First-principles data

Cs2Sc2Sb2S (I4/mmm, No. 139) by r2SCAN+rVV10 => principal EFG component Vzz at the S site -0.74 ×10²¹ V/m², η of the EFG at S 0.00, size of the S NMR quadrupolar coupling CQ 1.25 MHz, max. NQR freq. (S) 0.623 MHz